| Crystal | Space group | Theory | Remark | Alloy formation enthalpy from the C2/m parent compounds InPd2SnBi and InPd2SbBi [meV per atom] |
|---|---|---|---|---|
| Bi2In2Pd4SbSn | Cm | r²SCAN+SOC | doubtful: it includes the strain energy of another functional's geometry | 1.027 |